formula	method	remark	result
amorphous Zr58Hf42 oxynitride with 42% N	r2SCAN meta-GGA	a learned potential made the glass	static dielectric constant 27.3
amorphous SiTeSe (atomic ratio Si:Te:Se = 38:32:30)	r2SCAN meta-GGA	a learned potential made the glass	static dielectric constant 7.60
amorphous FeZrSiB (atomic ratio Fe:Zr:Si:B = 59:7:19:15)	r2SCAN meta-GGA	a learned potential made the glass	density 6.630 g/cm³; mean coordination 11.7; mean bond length 2.526 Å; formation energy -0.129 eV/atom
amorphous In14.7Sn14Si7.2O64.2	r2SCAN+rVV10	a learned potential made the glass	density 5.869 g/cm³; Young's modulus 109 GPa; mean coordination of the cations 5.43; mean bond length 2.040 Å; formation energy -2.01 eV/atom
amorphous GeAsSe (atomic ratio Ge:As:Se = 37:12:51)	r2SCAN with HSE06's shift	a learned potential made the glass; this method failed a lab check: Tauc gap, between like materials	calculated Tauc gap 1.23 eV
amorphous Hf82Al10Mg8 oxide	r2SCAN meta-GGA	a learned potential made the glass	static dielectric constant 18.8
amorphous Ti64Ni36	r2SCAN meta-GGA	a learned potential made the glass	density 5.900 g/cm³; mean coordination 12.4; mean bond length 2.749 Å; formation energy -0.202 eV/atom
amorphous Sn24Zn11.6In1.9O62.5	r2SCAN+rVV10	a learned potential made the glass	density 6.393 g/cm³; Young's modulus 121 GPa; mean coordination of the cations 5.43; mean bond length 2.059 Å; formation energy -1.71 eV/atom
amorphous GeTeSe (atomic ratio Ge:Te:Se = 31:21:48)	r2SCAN with HSE06's shift	a learned potential made the glass; this method failed a lab check: Tauc gap, between like materials	calculated Tauc gap 1.12 eV
amorphous SiSe (atomic ratio Si:Se = 46:54)	r2SCAN+rVV10	a learned potential made the glass	density 3.222 g/cm³; Young's modulus 28.1 GPa; mean coordination 2.92; mean bond length 2.316 Å; formation energy -0.272 eV/atom
amorphous GaSbTe (atomic ratio Ga:Sb:Te = 17:32:51)	r2SCAN+rVV10	a learned potential made the glass	density 5.703 g/cm³; Young's modulus 25.4 GPa; mean coordination 2.92; mean bond length 2.783 Å; formation energy -0.106 eV/atom
a-Al2O3-TiO2-HfO2-SiO2 (molar ratio 30.7:39.2:19.6:10.5)	r2SCAN with HSE06's shift	a learned potential made the glass	calculated Tauc gap 4.40 eV; refractive index at 633 nm 1.956